compound  space group  system  theory  directionally averaged hole effective mass (harmonic mean) [mₑ]  elastic strain energy [meV atom⁻¹]  mean in-plane stress σ∥ (positive = tensile) [GPa]
ZnBeS2  R3m  biaxially strained by +3% in the (0001) plane, cell otherwise fixed  AM05  0.483  17.66  5.286